Simulation summary

| crystal | symmetry | system | theory | electron affinity (EA) [eV] |
|---|---|---|---|---|
| delafossite CuAlO2 | R-3m | (01-18) surface, ending in O over CuAl, from the bulk band edges | DFT-r2SCAN | 2.76 |
| ordered Ba2Ge0.5Si0.5S4 | Pmc2_1 | (110) face, terminated by 2 Ba over S, from the bulk band edges | DFT-HSE06 | 1.73 |